Calculations on V4Mo3Ru2 [P-3m1] (at 8 GPa) with DFT-PBEsol yield a V/N of 13.4 Å3/atom.